Calculated properties

compound; system; functional; remark; result
Ga2O3 in the amorphous state; "Ga atom (neighbours O at 1.92, 1.97, 1.97, 2.00, 2.01 and 2.12 Å; nearest metal Ga at 2.89 Å; 3.63 Å from the defect) at interstitial H (charge +1; as a hydroxyl; nearest metals Ga at 2.4 Å, Ga at 2.5 Å, Ga at 2.8 Å, Ga at 3.3 Å and Ga at 3.3 Å)"; LAK ΔSCF on r2SCAN geometries; "not checked against measurements; a learned potential made the glass; includes a lasting rearrangement of the glass; without the cell's charged background, about 0.2 eV higher per unit of positive charge"; ΔBE(Ga 2p) relative to the Ga mean in the defect-free film -0.39 eV
hexagonal GaN; complex of a hydrogen interstitial and a nitrogen interstitial (H_i–N_i), charge 0, atom: Ga with 4 N at 1.86 to 1.94 Å, 2.8 Å from the defect; PBEsol ΔSCF on r2SCAN geometries; such values missed their lab check, which had only other elements; binding-energy shift of the Ga 2p photoemission peak from its position in the defect-free material -0.26 eV
reduced-density amorphous InGaZnO4 (ρ = 5.24 g cm⁻³); "Ga atom (neighbours O at 1.81, 1.82, 1.90 and 1.90 Å; nearest metal Ga at 2.98 Å), quenched, defect-free, sample ID 5"; LAK ΔSCF on r2SCAN geometries; "not checked against measurements; a learned potential made the glass"; ΔBE(Ga 2p) relative to the Ga mean in the defect-free film 0.02 eV
amorphous 5:1:6 indium-gallium-zinc oxide; "Ga atom (neighbours O at 1.79, 1.84, 1.85 and 1.90 Å; nearest metal Zn at 2.79 Å), quenched, defect-free, sample ID 2"; r2SCAN ΔSCF; "not checked against measurements; a learned potential made the glass"; ΔBE(Ga 2p) relative to the Ga mean in the defect-free film -0.14 eV